* MnIrCoPb in F-43m: TPSS ΔE<sub>f</sub> 0.2 eV/atom
* La2SbSe in Fd-3m, +2.4% biaxial strain in the (001) plane, other dimensions held: HSE06 calculated E<sub>gap</sub> 0.0 eV
* Fe5Co6Ga in Cmmm: vdW-DF-cx magnetic moment 1.9 μB/atom
* TaCo2 in I4/mmm: HSE06 DOS within ~0.2 eV of E<sub>F</sub> 0.317 states/eV per atom, spin polarisation near the Fermi level -5.87 %, highest spin magnetic moment among all atomic sites 1.871 μB
* RhAu5 in C2/m: PBEsol V/N 16 Å3/atom
* CsNa<sub>2</sub>Au<sub>3</sub>Sb<sub>2</sub> in R-3m: PBEsol wavenumber of the lowest-lying optical phonon at the Brillouin zone centre (negative if imaginary) 32.57 cm⁻¹, onset energy of strong light absorption (abs. coeff. 10/μm) 0.903 eV, power reflection coefficient at 589 nm 49.18 %, optical constant n at 589 nm 3.026, extinction coefficient at 589 nm 2.758, optical constant n at 193 nm 1.255
* ordered BeS<sub>0.5</sub>Se<sub>0.5</sub> in I-42d, -1% biaxial strain in the (100) plane: HSE06 calculated smallest direct gap 3.586 eV, harmonic average of the effective mass of holes over crystal directions 0.465 m₀, strain energy E<sub>s</sub> 1.711 meV per atom, direction-averaged in-plane stress σ<sub>ip</sub> (positive for tension) -1.713 GPa
* NbCoGe in Pnma: PET-MAD-S 1.6 (machine-learned potential) V/N 14 Å3/atom
* Mg<sub>2</sub>ScNbO<sub>6</sub> in Fm-3m: DD-PBE0 calculated E<sub>gap</sub> 2.6 eV
* TiB in Pnma: HSE06 Debye temperature from elastic constants 1021 K [lab value: Debye temperature 662 K (calorimetric, traces of TiB2, low-temperature specific heat)]
* Y2ReRu2 in Immm: PBEsol V/N 20 Å3/atom
* Al<sub>4</sub>CO<sub>4</sub> in Cmc2<sub>1</sub>: evGW0@r2SCAN onset energy of strong light absorption (abs. coeff. 10/μm) 7.142 eV, power reflection coefficient at 589 nm 6.575 %, optical constant n at 589 nm 1.690, extinction coefficient at 589 nm 0.000, optical constant n at 193 nm 1.980, extinction coefficient at 193 nm 0.002 [lab value: Al4CO4 (orthorhombic): refractive index 2.01 (at 589 nm, greatest principal value)]
* Ti2PtNiCu2Al2 in P-4m2: WC DOS within ~0.2 eV of E<sub>F</sub> 0.475 states/eV per atom
* AuZnInSe3 in Cm: MACE-MPA-0+D3(BJ) (machine-learned potential) (remark: without LO-TO splitting) maximum zone-center phonon frequency (no LO-TO splitting) 223 cm⁻¹
* Ba3Nb2TiO9 in P-3m1: GAM ΔE<sub>f</sub> -2.5 eV/atom
* ordered Ta<sub>1.5</sub>Nb<sub>0.5</sub>O<sub>3</sub> in P-1: r²SCAN calculated smallest direct gap 0.664 eV
* Zr<sub>3</sub>Ta<sub>2</sub>AlC<sub>2</sub> in P3m1: r²SCAN ΔE<sub>f</sub> -0.6 eV/atom
* LaY<sub>2</sub>Co<sub>4</sub>Pb<sub>2</sub> in C2/m: SevenNet-l3i5 (machine-learned potential) Hill-averaged shear modulus G<sub>H</sub> 24.61 GPa, E<sub>VRH</sub> 66.86 GPa, ν (Hill average) 0.358, speed of sound (longitudinal, polycrystalline) 3.599 km/s, transverse sound velocity v<sub>t</sub> of the polycrystalline aggregate 1.691 km/s, Debye temperature from elastic constants 206.3 K
* La3FeO6 in Cmc21, no spin: optB88-vdW (remark: doubtful: it includes the strain energy of another functional's geometry) energy relative to the ferromagnetically initialized state 1943 meV per Fe atom
* M'-LuTaO<sub>4</sub>, +1.5% biaxial strain in the (010) plane, other dimensions held: PET-MAD-S 1.6+D3(BJ) (machine-learned potential) strain energy E<sub>s</sub> 7.179 meV per atom, direction-averaged in-plane stress σ<sub>ip</sub> (positive for tension) 6.321 GPa
* Y<sub>3</sub>InS<sub>6</sub> in Cmc2<sub>1</sub>, -2.25% uniaxial strain along [100], other dimensions held: PBEsol electron band mass 0.77 m₀
* PbSnSe<sub>3</sub> in Amm2: RPA@r2SCAN (remark: doubtful: the cells may differ in a second way, such as a distortion that only some of them made, so their differences needn't come from the stated change) ΔE<sub>f</sub> -0.2 eV/atom
* SrMg<sub>2</sub>P<sub>2</sub>O<sub>8</sub> in R3m: r2SCAN-L ΔE<sub>f</sub> -2.6 eV/atom
* Pd<sub>5</sub>Li in Cmmm, on the lattice of Pd5Cu: r²SCAN DOS within ~0.2 eV of E<sub>F</sub> 1.086 states/eV per atom